An O atom (of a hydroxyl; neighbours Zn at 1.99 Å (which has 3 O), In at 2.17 Å (6 O), In at 2.30 Å (6 O); H at 1.025 Å; 1.03 Å from the defect) at interstitial H (charge -1; as a hydroxyl; nearest metals Zn at 2.3 Å, Zn at 2.5 Å, In at 2.6 Å, In at 2.6 Å and In at 2.8 Å) in amorphous In-Zn-O with In:Zn = 1:2 was studied in r2SCAN ΔSCF (remark: a learned potential made the glass; it may ionize in a larger cell; metals trap two of the electrons, and in HSE06 such forms are almost never as stable as charge +1; includes a lasting rearrangement of the glass; without the cell's charged background, about 0.2 eV higher per unit of positive charge), where its ΔBE(O 1s) relative to the O mean in the defect-free film equals 1.18 eV.

An O atom (neighbours Ga at 1.80 Å (which has 4 O), Zn at 1.90 Å (4 O), Zn at 1.97 Å (5 O); 3.32 Å from the defect) at an O vacancy holding one H (charge +1; as H on metal; the missing O was bonded to 1 Ga and 3 Zn; nearest metals Zn at 1.6 Å, Ga at 2.3 Å, Zn at 2.5 Å, Ga at 3.0 Å and Zn at 3.2 Å) in amorphous indium gallium zinc oxide with an atomic ratio of In:Ga:Zn = 1:3:6 was studied in r2SCAN ΔSCF (remark: not checked against measurements; a learned potential made the glass; without the cell's charged background, about 0.2 eV higher per unit of positive charge), where its ΔBE(O 1s) relative to the O mean in the defect-free film equals -0.06 eV.

A vacancy on the Zr sublattice next to a W dopant on a Hf site in HfZrO4 (Pc) (polar orthorhombic phase, Hf and Zr in alternate (001) planes, charge 0, atom: O with 1 O at 1.49 Å and 1 Hf at 2.11 Å, 1.7 Å from the defect) was studied in HSE06 ΔSCF on r2SCAN geometries (remark: such values missed their lab check), where its O 1s core-level shift relative to the same site in the perfect crystal equals 1.53 eV and its O 1s binding energy minus its site-averaged value in the defect-free lattice equals 1.29 eV.

An O atom (neighbours Zn at 1.92 Å (which has 3 O), Zn at 1.99 Å (4 O), Zn at 2.00 Å (4 O), Zn at 2.06 Å (3 O); 2.91 Å from the defect) at an O vacancy holding two H (charge 0; as two H on metals; the missing O was bonded to 2 Ga and 1 Zn; nearest metals Ga at 1.8 Å, Zn at 2.0 Å, Ga at 2.8 Å, Zn at 3.2 Å and Zn at 3.3 Å) in amorphous Ga-Zn-O with Ga:Zn = 1:5 was studied in HSE06 ΔSCF on r2SCAN geometries (remark: not checked against measurements; a learned potential made the glass; includes a lasting rearrangement of the glass), where its ΔBE(O 1s) relative to the O mean in the defect-free film equals 0.65 eV.

Interstitial H next to a vacancy on the Hf sublattice in hafnon (HfSiO4) (charge -1, atom: O with 1 H at 0.98 Å, 1 Si at 1.64 Å and 1 Hf at 2.28 Å, 1.0 Å from the defect) was studied in r2SCAN ΔSCF (remark: such values missed their lab check), where its O 1s core-electron binding energy shift (ΔCEBE) relative to the pristine lattice equals 1.28 eV, its initial-state O 1s binding-energy shift with respect to the pristine crystal equals 0.65 eV and its core-hole screening component of the oxygen 1s XPS chemical shift vs. the defect-free crystal equals 0.63 eV.

Within r2SCAN ΔSCF, an O atom (neighbours Ga at 1.85 Å (which has 4 O), Ga at 1.91 Å (3 O), Ga at 1.92 Å (4 O); 2.61 Å from the defect) at interstitial H (charge -1; as H on metal; nearest metals Ga at 1.5 Å, Ga at 2.2 Å, Ga at 2.7 Å, Ga at 2.8 Å and Ga at 2.9 Å) in amorphous Ga2O3 (remark: not checked against measurements; a learned potential made the glass; usually not the lowest form at this charge; without the cell's charged background, about 0.2 eV higher per unit of positive charge) is found to have a ΔBE(O 1s) relative to the O mean in the defect-free film of -0.01 eV.

Within r2SCAN ΔSCF, an O atom (bonded to 2 Al at 1.81 to 1.84 Å and 1 Mo at 2.16 Å; 2.7 Å from the defect's centre; 1.9 Å into the amorphous Al2O3 from the electrode's outer plane) at interstitial O (1.1 Å outside the electrode's outer plane) in a stack of amorphous Al2O3 between Mo(110) electrodes with 6.2 more O per nm² (remark: atoms' shifts narrowly missed their lab check; one small model of the interface; the stack has a lower, rebuilt form; the shift's zero is unsure by a few tenths of an eV) is found to have an O 1s core-level shift (CLS) referenced to the average binding energy 3 to 5.5 Å from the metal in amorphous Al2O3 with the defect absent of -1.51 eV.

Within HSE06 ΔSCF, an O atom (bonded to 3 Al at 1.73 to 1.86 Å; 2.4 Å from the defect's centre; 2.7 Å into the amorphous Al2O3 from the interface) at an O vacancy (charge 0; 4.4 Å into the amorphous Al2O3 from the interface) in a stack of amorphous Al2O3 film on a β-Ga2O3(-201) substrate (remark: atoms' shifts narrowly missed their lab check; one small model of the interface; the glass has partly ordered; includes this model's interface dipole) is found to have a ΔEB(O 1s) relative to the mean line in defect-free β-Ga2O3 of 0.03 eV.

Within LAK ΔSCF on r2SCAN geometries, an O atom (of a hydroxyl; neighbours Zn at 2.11 Å (which has 5 O), In at 2.15 Å (5 O); H at 0.968 Å; 0.97 Å from the defect) at interstitial H (charge -1; as a hydroxyl; nearest metals In at 2.7 Å, Zn at 2.7 Å, Ga at 2.8 Å, Zn at 2.8 Å and Zn at 3.3 Å) in amorphous In-Ga-Zn oxide (In:Ga:Zn = 5:1:6) (remark: a learned potential made the glass; it may ionize in a larger cell; metals trap two of the electrons, and in HSE06 such forms are almost never as stable as charge +1; without the cell's charged background, about 0.2 eV higher per unit of positive charge) is found to have a ΔBE(O 1s) relative to the O mean in the defect-free film of 0.15 eV.

A La dopant on a Zr site next to a F dopant on an O site in zircon-type ZrSiO4 (charge 0, atom: O with 1 Si at 1.60 Å, 1 Zr at 2.17 Å and 1 La at 2.31 Å, 2.3 Å from the defect) was studied in HSE06 ΔSCF on r2SCAN geometries (remark: such values missed their lab check), where its O 1s core-electron binding energy shift (ΔCEBE) relative to the pristine lattice equals -0.39 eV.

An O atom (bonded to 1 H at 0.98 Å and 2 Al at 1.86 to 1.93 Å; bonded to the added H; 2.3 Å into the amorphous Al2O3 from the interface) at an O vacancy with added 2 H (charge +2; 1.0 Å into the amorphous Al2O3 from the interface) in a stack of Al2O3-covered Si(001) was studied in HSE06 ΔSCF (remark: atoms' shifts narrowly missed their lab check; one small model of the interface; includes a wider rearrangement of the stack; the passivant doesn't stay bonded at the defect), where its O 1s core-electron binding energy shift (ΔCEBE), zeroed at the interior average of the amorphous Al2O3 film without the defect equals 2.10 eV.

An O atom (bonded to C) of intact adsorbed CO on bare In0.5Ga0.5As (110) substrate (coverage = 0.69/nm2) was studied in r2SCAN ΔSCF on r2SCAN+rVV10 geometries (remark: not checked against measurements; the alloy is an ordered stand-in; less sure, as electrons probably drifted into a level that the hole pulls down), where its O 1s binding energy minus that of O bonded to C in gaseous CO equals -3.53 eV and its final-state contribution to the O 1s core-level shift relative to O bonded to C in gas-phase CO equals -4.55 eV.